| compound | method | remark | harmonic heat capacity (500 K) [J/(g K)] | harmonic heat capacity (600 K) [J/(g K)] |
|---|---|---|---|---|
| amorphous Si50As20Te30 | r2SCAN+rVV10 | a learned potential made the glass | 0.354 | 0.359 |
| amorphous Y0.53Lu0.27Hf0.2O1.6 | r2SCAN+rVV10 | a learned potential made the glass | 0.382 | 0.392 |